First-principles data

A sheet of MoSTe was studied in DFT-LDA (remark: doubtful), where its electron affinity (EA) equals 3.55 eV.